Q: What does r2SCAN give for an O atom (bonded to 3 In and 1 Ga; 3.91 Å from the defect) at interstitial H (charge -1; as a hydroxyl; nearest metals Ga at 2.4 Å, Zn at 2.6 Å, In at 2.8 Å, Zn at 3.3 Å and Zn at 3.4 Å) in underdense amorphous InGaZnO₄ of density 4.75 g/cm³ (remark: such values missed their lab check; a learned potential made the glass; metals trap two of the electrons, and in HSE06 such forms are almost never as stable as charge +1; includes a lasting rearrangement of the glass)?
A: The ¹⁷O C_Q is -4.08 MHz and the EFG asymmetry parameter η is 0.12.